Computed values

According to HSE06 on r²SCAN geometries, an H atom (neighbours In at 1.84 Å (which has 4 O), In at 2.00 Å (4 O); nearest O at 2.65 and 2.74 Å) at an O vacancy holding one H (charge +1; as H on metal; the missing O was bonded to 2 In and 1 Zn; nearest metals In at 2.0 Å, In at 2.2 Å, Zn at 2.6 Å, Ga at 3.4 Å and Ga at 3.6 Å) in amorphous InGaZnO₄ (a-InGaZnO₄) (remark: such values missed their lab check, which had only other elements; a learned potential made the glass; includes a lasting rearrangement of the glass) has a quadrupolar coupling C_Q(²H) of 0.045 MHz and a quadrupolar asymmetry parameter ηQ of 0.64.
According to LAK on r²SCAN geometries, an H atom (neighbours In at 1.87 Å (which has 5 O), In at 2.19 Å (5 O); nearest O at 2.41 and 2.63 Å) at interstitial H (charge -1; as H on metal; nearest metals In at 1.9 Å, In at 2.2 Å, In at 2.6 Å, In at 3.2 Å and In at 3.3 Å) in amorphous phase of In-Ga-Zn-O with 10:1:1 cation stoichiometry (remark: such values missed their lab check, which had only other elements; a learned potential made the glass; usually not the lowest form at this charge) has a quadrupolar coupling C_Q(²H) of 0.035 MHz and a quadrupolar asymmetry parameter ηQ of 0.31.
According to HSE06 on r²SCAN geometries, an H atom (neighbours Zn at 1.65 Å (which has 3 O), In at 1.82 Å (5 O); nearest O at 2.60 and 2.73 Å) at an O vacancy holding one H (charge -1; as H on metal; the missing O was bonded to 1 In, 1 Ga and 2 Zn; nearest metals In at 1.8 Å, Zn at 2.0 Å, Zn at 2.3 Å, Ga at 2.7 Å and Ga at 3.5 Å) in amorphous In-Ga-Zn oxide (In:Ga:Zn = 2:1:1) (remark: such values missed their lab check, which had only other elements; a learned potential made the glass; it may ionize in a larger cell; metals trap two of the electrons, and in HSE06 such forms are almost never as stable as charge +1) has a quadrupolar coupling C_Q(²H) of 0.096 MHz and a quadrupolar asymmetry parameter ηQ of 0.01.
At the HSE06 on r²SCAN geometries level, an H atom (neighbours Ga at 1.58 Å (which has 3 O), In at 2.41 Å (5 O); nearest O at 2.64 and 2.73 Å) at an O vacancy holding one H (charge +1; as H on metal; the missing O was bonded to 1 In, 1 Ga and 1 Zn; nearest metals Ga at 2.0 Å, Zn at 2.0 Å, In at 2.2 Å, In at 3.2 Å and In at 3.3 Å) in amorphous phase of In-Ga-Zn-O with 4:2:3 cation stoichiometry (remark: such values missed their lab check, which had only other elements; a learned potential made the glass; includes a lasting rearrangement of the glass) shows a quadrupolar coupling C_Q(²H) of 0.073 MHz and a quadrupolar asymmetry parameter ηQ of 0.09.
According to LAK on r²SCAN geometries, an H atom (of a hydroxyl; nearest O at 0.987 and 1.73 Å; its O has In at 2.12 Å (which has 6 O), In at 2.20 Å (5 O), Zn at 2.27 Å (5 O)) at interstitial H (charge -1; as a hydroxyl; nearest metals Zn at 2.6 Å, In at 2.7 Å, In at 2.7 Å, In at 2.8 Å and Zn at 3.0 Å) in amorphous phase of In-Ga-Zn-O with 2:1:2 cation stoichiometry (remark: such values missed their lab check, which had only other elements; a learned potential made the glass; metals trap two of the electrons, and in HSE06 such forms are almost never as stable as charge +1; includes a lasting rearrangement of the glass) has a quadrupolar coupling C_Q(²H) of 0.221 MHz and a quadrupolar asymmetry parameter ηQ of 0.05.
According to HSE06 on r²SCAN geometries, an H atom (neighbours In at 1.77 Å (which has 4 O), In at 1.97 Å (5 O); nearest O at 2.50 and 2.76 Å) at an O vacancy holding one H (charge +1; as H on metal; the missing O was bonded to 2 In and 1 Ga; nearest metals In at 1.9 Å, In at 2.1 Å, Ga at 2.6 Å, Ga at 3.1 Å and Ga at 3.3 Å) in amorphous In-Ga-O with In:Ga = 2:1 (remark: such values missed their lab check, which had only other elements; a learned potential made the glass) has a quadrupolar coupling C_Q(²H) of 0.068 MHz and a quadrupolar asymmetry parameter ηQ of 0.32.
At the LAK on r²SCAN geometries level, an H atom (neighbours Ga at 1.58 Å (which has 3 O), In at 2.01 Å (5 O); nearest O at 2.46 and 2.72 Å) at an O vacancy holding two H (charge +2; as one H on metal and a hydroxyl; the missing O was bonded to 1 In, 2 Ga and 1 Zn; nearest metals Ga at 1.7 Å, Ga at 2.2 Å, In at 2.4 Å, Zn at 2.5 Å and Zn at 3.6 Å) in amorphous In-Ga-Zn oxide (In:Ga:Zn = 1:2:1) (remark: such values missed their lab check, which had only other elements; a learned potential made the glass) shows a quadrupolar coupling C_Q(²H) of 0.082 MHz and a quadrupolar asymmetry parameter ηQ of 0.30.